crystal, space group, case, method, density of states within about 0.4 eV of the Fermi level [states/eV per atom]
ScCu2Si2, I4/mmm, "neutral Si vacancy, 25-atom cell", mBEEF, 0.312
trichromium silicide, Pm3̄n, "Nb incorporated on the Si sublattice (Nb(Si)), 1 of 8 replaced", SCAN, 0.707